Simulation summary

formula & system & theory & remark & absolute IR intensity A per cell (E-field perpendicular to the surface) [km/mol] \\
\hline
(110)-oriented silicon with hydrogen surface termination outside the reaction site & band of the umbrella of SiH3 bonded to Si (one mode per cell) at the reacting site before the step Si2H5* → SiH* + SiH4(g) (at two bonded surface atoms (Si-Si2H5 and Si-H)), A$_{cell}$ = 1.3 nm² & rev-vdW-DF2 & not checked against measurements & 54 \\
a-SiO$_2$ (4.1 OH/nm²) & band of the umbrella of CH3 bonded to C (2 modes per cell) at the reacting site after the step O-H* + O-Hf(NEtMe)3* → (O)2Hf(NEtMe)2* + HNEtMe (earlier: Hf(NEtMe)4 binds at O-H and loses NEtMe as HNEtMe), A$_{cell}$ = 1.5 nm² & DFT (PBEsol) & not checked against measurements; one small patch, and a learned potential made the glass; the product may have lower forms & 11 \\